At the r2SCAN+rVV10//rev-vdW-DF2 level, the reaction Rh(cod)(Cp)* → Rh(cyclo[CH2CH2CHCHCH2CHCHCH])(Cp)* + H* on Rh(111) precovered with 3.8 NH per nm² (1.57 nm² cell, cod: 1,5-cyclooctadiene) (remark: the same calculation in rev-vdW-DF2 missed its lab check on clean surfaces' barriers; any barrier to entering the layer is left out; the slab's lower magnetic state isn't used) shows an E<sub>TS</sub> relative to the gas-phase reactant of -0.68 eV.
According to r2SCAN-D4//ωB97X-D3(BJ), the gas-phase ligand exchange CoCp2 + AlH3 → CoHCp + AlH2Cp (remark: not checked against measurements) has a reaction enthalpy ΔH<sub>r</sub> (298 K) of 114.7 kJ/mol.